DFT results

(100) YScGa surface (Pnma, orthorhombic), 7.6 Å slab; HSE06; valence band maximum below the vacuum level 3.86 eV
Sc₂Zn₃Al (P6₃/mmc, hexagonal); PBEsol; formation energy from the elements -0.42 eV per atom
Al₅Sb₃Se₃ (Pmm2, orthorhombic); HSE06; theoretical largest energy gap near the Fermi level 1.452 eV; theoretical HOMO-LUMO energy gap ΔE_HL 1.452 eV
(110) TiAuAl surface (I4mm, tetragonal), 6.2 Å slab; PET-MAD-S 1.6 (machine-learned potential); surface energy per unit area 1.52 J m-2
Ba2Au5As3 (P-4m2), neutral Au vacancy (site 4 of 4), 30-atom cell, from the pure elements; PBEsol (remark: doubtful: it relaxed to a cell whose proportions differ from the given one's by over 8%); E_form 0.60 eV
Li₂Nb₂Se₃S (P3m1, trigonal); vdW-DF3-opt2 (remark: doubtful: it includes the strain energy of another functional's geometry); formation energy from the elements -1.21 eV per atom
LiCd2InTe4 (I-42m), Si substituting for In, 1 in 4; PBEsol+D3; theoretical largest energy gap near the Fermi level 0.891 eV; theoretical HOMO-LUMO energy gap ΔE_HL 0.000 eV
SrCaPb₂Te₄ (P2/m, monoclinic), Va_{Te}[0] (next to 1 Ca, 3 Pb and 2 Sr), 32-atom supercell; r2SCAN; theoretical largest energy gap near the Fermi level 1.181 eV; theoretical HOMO-LUMO energy gap ΔE_HL 1.181 eV
(010) Hf₂Au₈Zn surface (Immm, orthorhombic), 9.8 Å slab; r²SCAN+SOC (remark: doubtful: it includes the strain energy of another functional's geometry); surface energy per unit area 1.29 J m-2
(0001) RhCu₃Ga₃ surface (P6₃/m, hexagonal), 4.1 Å slab; HISS; theoretical electronic band gap 0.00 eV
(001) V₁₁Co surface (Immm, orthorhombic), 6.1 Å slab; PBEsol; surface energy per unit area 3.04 J m-2
Rb₂NiCl₅ (I4mm, tetragonal); PBEsol; Debye temperature from elastic wave velocities 165.3 K
(100) Pd₇CuAs₂ surface (I4/mmm, tetragonal), 7.9 Å slab; r2SCAN; mean density of states in a window of roughly ±0.2 eV centred on E_F 0.554 states/eV per atom
B2 CoAl (Pm3̄m, cubic); BLYP; mean density of states in a window of roughly ±0.4 eV centred on E_F 0.559 states/eV per atom
(101̄1) Y₄Rh₂Au surface (R3̄m, rhombohedral), 8.2 Å slab; PBEsol; vacuum work function 2.76 eV
(100) PdAuAg₄ surface (C2/m, monoclinic), 12.8 Å slab; HSE06 (remark: doubtful: it includes the strain energy of another functional's geometry); surface energy per unit area 0.92 J m-2
ScCu₂Al (Fm3̄m, cubic); AM05; atomic volume 14.3 Å^3/atom
GdOCl (P4/nmm), (100) surface, 7.8 Å film; r2SCAN; total magnetic moment per atom 2.33 μB/atom
La₂PoH₄ (R3̄m, rhombohedral), Va_{Po}[0], 49-site supercell, all Δμ = 0 relative to the elemental phases; r2SCAN; E_form 3.39 eV
YZrGe (I4/mmm), (001) surface, 7.9 Å film; HSE06; mean density of states in a window of roughly ±0.2 eV centred on E_F 0.783 states/eV per atom
InAl₅N₆ (P3m1, trigonal), C_{N} (site 2 of 6), 16.7% C-doped; PBEsol; theoretical HOMO-LUMO energy gap ΔE_HL 0.000 eV
(101) Zr₅AgIn₄ surface (P4/mmm, tetragonal), 9.2 Å slab; HSE06 (remark: doubtful: it includes the strain energy of another functional's geometry); surface energy per unit area 1.68 J m-2
LaCu2BiO2Te2 (P4mm), neutral Te vacancy (site 2 of 2), 32-atom cell; PBEsol (remark: doubtful: the average over energy may be far from the value at the Fermi level itself, and can even change the other way); mean density of states in a window of roughly ±0.4 eV centred on E_F 0.080 states/eV per atom
Ta₂AlC MAX phase (P6₃/mmc, hexagonal), Pt_{Al}, substituted fraction x = 1/8; r²SCAN+SOC; mean density of states in a window of roughly ±0.4 eV centred on E_F 0.342 states/eV per atom
MgNiIn₅ (P4/mmm, tetragonal), Ca_{Mg}, substituted fraction x = 1/4; HSE06; substitutional energy -1.34 eV
K₂ZnTe₂ (C2/c, monoclinic), Va_{Zn}[0], 30-site supercell, all Δμ = 0 relative to the elemental phases; vdW-DF-C09 (remark: doubtful: it includes the strain energy of another functional's geometry); E_form 2.35 eV
NiNb₂S₄Se₂ (C2/m, monoclinic), nanosheet, 1L nanosheet; r2SCAN; vacuum work function 5.47 eV
ScIn₂GaN₄ (Cm, monoclinic), Cd_{Sc}, substituted fraction x = 1/4; HSE06; substitutional energy 6.74 eV
Co5Pt6Ni (Immm), (001) surface, 16.9 Å film; r2SCAN; mean density of states in a window of roughly ±0.2 eV centred on E_F 0.776 states/eV per atom; spin polarisation of the electronic states near the Fermi level -58.32 %; max. atomic spin moment m_s 2.241 μ_B
defect stannite ZnGa₂Se₄, Ge_{Ga}, substituted fraction x = 1/10; r2SCAN; unit-cell parameter a 5.488 Å; unit cell dimension c 11.28 Å; avg. dopant–NN distance (4 neighbors) 2.548 Å; volumetric strain based on volume per atom 0.925 %
Ni₃CN (Cmcm, orthorhombic); BEEF-vdW; formation energy from the elements 0.48 eV per atom
Cr₃Au₅ (Cmmm, orthorhombic); r2SCAN (remark: not the ground state); formation energy from the elements 0.00 eV per atom